First-principles data

formula; symmetry; theory; result
V₁₂Ge₃Sb; Pmmm; DFT-r2SCAN; "unscreened plasma frequency 2.66 eV; rms band velocity at the Fermi level 1.74 ×10⁵ m/s; product of resistivity and mean free path 13.7 ×10⁻¹⁶ Ω m²; lowest Drude plasma frequency 2.59 eV; ω_p,max 2.72 eV; product of resistivity and electron mean free path along the most favourable axis 13.1 ×10⁻¹⁶ Ω m²"
Al₂RhZr₆; P6̄2m; DFT-r2SCAN; "Zr–Rh nearest-neighbor distance 2.67 Å; Zr–Al nearest-neighbor distance 2.96 Å"